Simulation summary

3C-SiC [F-43m], W on Si's site, neutral, 2 unpaired electrons
functional: DFT (PBEsol)
remark: from a small supercell, whose images affect the defect strongly; the force constants are rough; sensitive to a small gap between the defect's levels
W–C bond-stretching stiffness for each of the 4 C atoms closest to W: 13.5 eV/Å²